Computed values

1. methylated a-SiO2 slab modeling SiOCH, bearing 2.8 Si-CH3 groups and 1.4 OH groups per nm², tricarbonyl(1,3-cyclohexadiene)ruthenium adsorbed on a full inhibitor layer of butylphosphonic acid (bound by BuPO3H2 + OH* → PC4H10O3* + H2O; 0.7 per nm²), 10 Pa gas pressure, 1.45 nm² cell: transition-state theory on optB88-vdW//r2SCAN+rVV10 (remark: not checked against measurements; one patch of a glass that a learned potential made; the slab may have a lower form; with estimated vibrations) log10 of the equilibrium fractional coverage by the intact molecule at 250 °C, ignoring reactions -6.4